DFT results

We ran SevenNet-0 (machine-learned potential) on BaKAuF6 in C2 (remark: without LO-TO splitting) and found that its top optical phonon is 576 cm-1.
When GaIrMg in I4mm (+2% biaxial strain in the (001) plane, other dimensions held) is calculated with HSE06 (remark: without LO-TO splitting), the top optical phonon is 313 cm-1.
When Rb4TeSeS4 in Cm (on the lattice of Cs4TeSeS4) is calculated with HSE06 (remark: without LO-TO splitting), the top optical phonon is 387 cm-1.
We ran HSE06 on InZrHf in P4/nmm (-3.6% biaxial strain in the (110) plane) (remark: without LO-TO splitting) and found that its top optical phonon is 218 cm-1.
We ran GAM on AlCdLiTe3 in Cm (remark: without LO-TO splitting) and found that its top optical phonon is 308 cm-1.
We ran r²SCAN on Zr6Ta3Ir2Rh in Cmmm (+0.75% biaxial strain in the (100) plane) (remark: without LO-TO splitting) and found that its top optical phonon is 211 cm-1.
We ran PBEsol on BaCaHgF6 in Imm2 (remark: without LO-TO splitting) and found that its top optical phonon is 353 cm-1.
We ran r²SCAN on SrBaTe2 in R-3m (remark: without LO-TO splitting) and found that its top optical phonon is 133 cm-1.